Computed values

| formula | symmetry | theory | shear modulus [GPa] | Young's modulus [GPa] | Poisson ratio | density [g/cm³] | hydrostatic bulk modulus [GPa] | universal anisotropy index |
|---|---|---|---|---|---|---|---|---|
| tetragonal CoPd4Al5 | P4/mmm | r2SCAN meta-GGA | 71.2 | 188 | 0.32 | 7.52 | 172 | 0.87 |
| SrPd4Sb12 | Im-3 | r2SCAN+rVV10 | 23.3 | 63.7 | 0.37 | 7.56 | 79.8 | 0.81 |
| tetragonal MgMn2Pd9 | P4/mmm | r2SCAN meta-GGA | 51.1 | 138 | 0.35 | 10.1 | 154 | 1.4 |
| monoclinic NaVF4 | P21/c | r2SCAN+U | 16.3 | 44.0 | 0.35 | 3.24 | 45.1 | 5.3 |
| rhombohedral Ca4PdPt2Ag | R-3m | r2SCAN meta-GGA | 28.3 | 74.1 | 0.31 | 7.28 | 65.1 | 0.04 |
| tetragonal CaAgAl3 | I4mm | r2SCAN meta-GGA | 33.2 | 86.0 | 0.29 | 3.72 | 69.3 | 0.65 |
| monoclinic SnV(PO4)2 | P21/m | r2SCAN+U | 47.4 | 110 | 0.16 | 4.14 | 54.4 | 0.28 |
| rhombohedral Sc2MgAu4Zn | R-3m | r2SCAN meta-GGA | 26.0 | 72.4 | 0.39 | 11.3 | 114 | 1.1 |
| monoclinic Au2SeS | Cm | r2SCAN+rVV10 | 12.5 | 33.3 | 0.33 | 9.32 | 27.6 | 5.3 |
| tetragonal HfTi2SnC | P4/mmm | r2SCAN meta-GGA | 71.3 | 185 | 0.30 | 8.27 | 151 | 0.80 |
| MnPdAu2 | I-4m2 | r2SCAN meta-GGA | 48.0 | 130 | 0.35 | 14.3 | 149 | 1.0 |
| Cu2ZnIn2S5 | Cm | r2SCAN meta-GGA | 28.5 | 75.7 | 0.33 | 4.63 | 74.0 | 1.0 |